formula; symmetry; case; method; result; observed
low quartz (SiO2); -; -; PBE0; calculated band-gap energy 8.46 eV; band gap = 9.0 eV (quartz, approximate)
HgSeO2F; P-1; -; HSE06; calculated band-gap energy 3.86 eV; -
rhombohedral MgAl2HfN4; R3m; -; r2SCAN; volume per atom 11.0 Å³ per atom; -
tetragonal Na13C4F12; P4/mmm; gap: HSE06; the Bethe-Salpeter equation (on r²SCAN's bands); "BSE binding energy of the lowest singlet exciton 3.075 eV; splitting between the lowest singlet and the first non-dark singlet 2370 meV; singlet–triplet exchange splitting of the lowest exciton 535.6 meV"; -
L10 PdZn; P4/mmm; -; PBEsol; bulk resistivity at room temperature 3.7 μΩ·cm; -
orthorhombic BaSr3Cu8O16; Cmmm; -; r2SCAN; volume per atom 14.4 Å³ per atom; -
Ba2Zn3Bi4; P4mm; -; a learned potential, which relaxed it where DFT didn't; "volume V from ML-potential-only geometry optimization 29.52 Å³ per atom; formation energy from geometry optimization with a machine learning interatomic potential alone -0.514 eV per atom; energy above the hull after geometry optimization with a machine-learning force field alone 34 meV atom⁻¹"; -
CsBaIF2; I4mm; -; HSE06; calculated band-gap energy 5.34 eV; -